Computed values

- MoTa₂HfC₄(010) slab (No. 12), 6.3 Å thick film: WC average DOS within approximately ±0.2 eV of the Fermi level 0.393 states/eV per atom
- HT-TiPtGe (Pnma), (010) surface, 3.9 Å film: DFT (LDA) WF 4.70 eV
- Pd₄MoNb(110) slab (No. 47), 6.8 Å thick film: DFT-r2SCAN specific surface energy 1.97 J m⁻²
- VNb₂C₂ (No. 12): PET-MAD-S 1.6 (machine-learned potential) ΔH_f -0.63 eV per atom